Calculated properties

[PET-OMAD-S (machine-learned potential)] Y₂SiTe (space group P4/mmm, no. 123): frequency of the lowest Γ-point optical mode (negative values denote imaginary frequencies) = 67.55 1/cm